DFT results

crystal & space group & case & functional & remark & result \\
\hline
RhAuPb4 & I422 & +1.6% uniaxial strain along [110] & r²SCAN & - & average DOS within approximately ±0.2 eV of the Fermi level 0.492 states/eV per atom \\
cubic Fe$_7$Co & #229 & - & GGA-PBEsol & - & average DOS within approximately ±0.2 eV of the Fermi level 0.771 states/eV per atom; DOS spin polarization near E$_F$ 28.85 %; largest atomic spin magnetic moment 2.458 μB \\
orthorhombic Pt$_3$Ni$_3$Al$_2$ & #47 & +2.4% biaxial strain in the (001) plane, other dimensions held & GGA-PBE & - & average DOS within approximately ±0.2 eV of the Fermi level 0.760 states/eV per atom; DOS spin polarization near E$_F$ -42.09 %; largest atomic spin magnetic moment 0.439 μB; E(ε) − E(0) 18.73 meV/atom; average of the two in-plane principal stresses (tension taken as positive) 9.086 GPa \\
tetragonal PbSnO$_2$S & #123 & - & LAK & doubtful & average DOS within approximately ±0.2 eV of the Fermi level 0.021 states/eV per atom \\
trigonal Cu$_2$ZrP$_2$ & #164 & +1.6% biaxial strain in the (0001) plane, other dimensions held & GGA-PBEsol & - & average DOS within approximately ±0.2 eV of the Fermi level 0.140 states/eV per atom; E(ε) − E(0) 7.634 meV/atom; average of the two in-plane principal stresses (tension taken as positive) 5.157 GPa \\
AlZrCN & P4/mmm & -0.75% biaxial strain in the (001) plane & GGA-PBE & - & average DOS within approximately ±0.2 eV of the Fermi level 0.246 states/eV per atom; E(ε) − E(0) 2.017 meV/atom; average of the two in-plane principal stresses (tension taken as positive) -3.809 GPa \\
orthorhombic NiSi & #59 & -1.2% uniaxial strain along [010] & WC & - & average DOS within approximately ±0.2 eV of the Fermi level 0.277 states/eV per atom; average Fermi velocity 5.823 10⁵ m/s \\
cubic CaLaTi$_2$O$_6$ & #225 & at 1.5 GPa & r²SCAN & - & average DOS within approximately ±0.2 eV of the Fermi level 0.253 states/eV per atom \\